Crystal; Symmetry; Method; Lowest zone-center optical phonon frequency (negative if imaginary) [cm^-1]; Direction-averaged optical dielectric constant; Long-wavelength refractive index n∞ averaged over polarisation directions; Δn (ne − no)
ScAlN2; R-3m; DFT (PBEsol); 217.1; 8.108; 2.847; -0.023